{"compound": "Hg2STe", "space_group": "Cm", "method": "DFT-r2SCAN", "theoretical energy gap [eV]": 0.00}
{"compound": "SrGaGeH", "space_group": "P3m1", "system": "+2% biaxial strain in the (10-10) plane", "method": "DFT-PBEsol", "theoretical energy gap [eV]": 0.21}
{"compound": "AgSbSeTe", "space_group": "P3m1", "system": "+1% biaxial strain in the (0001) plane", "method": "MACE-MPA-0 (machine-learned potential)", "remark": "without LO-TO splitting", "highest optical phonon frequency at Γ [1/cm]": 137}
{"compound": "WSiC2", "space_group": "P-4m2", "method": "DFT-PBEsol", "N(E) within ~0.2 eV of EF [states/eV per atom]": 0.676, "average electron speed at the Fermi level [10⁵ m/s]": 4.081, "G_VRH [GPa]": 70.07, "polycrystalline Young's modulus (Hill) [GPa]": 190.3, "stiffness matrix element C11 [GPa]": 352.1, "stiffness matrix element C12 [GPa]": 122.3}
{"compound": "ZrSnS3Se", "space_group": "P3m1", "method": "PBE+D3(BJ)", "remark": "doubtful", "N(E) within ~0.2 eV of EF [states/eV per atom]": 0.152}
{"compound": "lead hafnium titanium oxide Pb2HfTiO6", "space_group": "P4mm", "method": "SevenNet-0 (machine-learned potential)", "mean atomic volume [Å3/atom]": 13.9}
{"compound": "SnGe5Si2", "space_group": "R3m", "system": "+1.5% biaxial strain in the (0001) plane, other dimensions held", "method": "DFT-PBE", "⟨dNN⟩ [Å]": 2.501, "minimum distance from Sn to its nearest neighbors [Å]": 2.608, "maximum distance from Sn to its first-shell neighbors [Å]": 2.633}
{"compound": "ordered Sn0.25Ge0.75Te", "space_group": "C2/m", "system": "-1.2% uniaxial strain along [100]", "method": "MACE-MPA-0 (machine-learned potential)", "mean atomic volume [Å3/atom]": 28.3}